Simulation summary

Within DFT (r2SCAN), the copper niobium telluride CuNbTe2 in P6_3mc (element: Te) is found to have a mean screening shift of the Te 3d5/2 core level of 0.70 eV.
Within DFT (r2SCAN), the copper telluride Cu2Te3 in C2/m is found to have a mean screening shift of the Te 3d5/2 core level of 0.01 eV.